rev-vdW-DF2 predicts that the reaction of adsorbed MoO2I2 with adsorbed BH2 to form adsorbed MoO2I and BH2I on Mo(110) (remark: this method missed its lab check; no saddle, and the path may rise further; a reactant or product has no intact minimum) has a barrier along the proposed path, relative to the separately adsorbed reactants of 1.51 eV.
rev-vdW-DF2 predicts that the reaction AlI* + H* → Al* + HI* on Cu(111) (remark: this method missed its lab check; no saddle, and the path may rise further; the top lies below the separated reactants or products) has a barrier along the proposed path, relative to the separately adsorbed reactants of 1.76 eV.
rev-vdW-DF2 gives the surface reaction TaI2* + H* → TaI* + HI* on the Al-terminated Al3Ta(110) surface (remark: this method missed its lab check; no saddle, and the path may rise further) a barrier along the proposed path, relative to the separately adsorbed reactants of 1.98 eV.